According to transition-state theory on HSE06-D3(BJ)//r²SCAN+rVV10, the reaction SiH3CH3(g) → SiH3* + CH3* (dissociative adsorption) at two neighbouring rebonded atoms at a step's foot (bare Si and bare Si) on 2×1-reconstructed Si(001) with rebonded SB steps, otherwise H-terminated (4.73 nm² surface cell) (remark: r2SCAN+rVV10 missed its lab check on barriers) has a log10 of the rate constant in s⁻¹ from the adsorbed state at 800 °C of 6.5 and a log10 of the rate constant in s⁻¹ from the adsorbed state at 1000 °C of 7.2.

At the transition-state theory on HSE06-D3(BJ)//r²SCAN+rVV10 with a CCSD(T) cluster correction level, the reaction O-MoCl4* + BH3 → O-MoHCl3* + BH2Cl (ligand swap with a co-reactant; following O-H* + MoCl5 → O-MoCl4* + HCl; the grafted Mo is bonded to one O of the surface) on α-cristobalite SiO2(101) with 4.9 Q3 silanols (single Si-OH) per nm² (1.63 nm² surface cell) (remark: not checked against measurements; the products lie above the transition state) shows a log10 of the rate constant in s⁻¹ from the adsorbed state at 100 °C of 7.2, a log10 of the rate constant in s⁻¹ from the adsorbed state at 200 °C of 8.6, a log10 of the rate constant in s⁻¹ from the adsorbed state at 300 °C of 9.5 and a log10 of the rate constant in s⁻¹ from the adsorbed state at 400 °C of 10.2.

At the transition-state theory on HSE06-D3(BJ)//r²SCAN+rVV10 with a CCSD(T) cluster correction level, the reaction N-H* + SiHCl3 → N-SiCl3* + H2 (first ligand exchange) on β-Si3N4(0001) with respective NH2 and NH surface densities of 6.0 and 6.0 nm⁻² (1.50 nm² supercell) (remark: r2SCAN+rVV10 missed its lab check on barriers) shows a log10 of the rate constant (s⁻¹) for reaction from the adsorbed state at 300 °C of -0.3 and a log10 of the rate constant (s⁻¹) for reaction from the adsorbed state at 400 °C of 1.5.

According to transition-state theory on r²SCAN+rVV10, the reaction Br* + H* → HBr(g) (recombinative desorption) at the two atoms of one dimer (Ge-Br and Ge-H) on Si(001)-(2×1) with all other surface sites capped by H (2.36 nm² surface cell) (remark: this method missed its lab check on barriers; the products lie above the transition state; the saddle may be that of another motion) has a log10 of k in 1/s for the activated step at a temperature of 400 °C of -1.1, a log10 of k in 1/s for the activated step at a temperature of 600 °C of 2.4, a log10 of k in 1/s for the activated step at a temperature of 800 °C of 4.7 and a log10 of k in 1/s for the activated step at a temperature of 1000 °C of 6.2.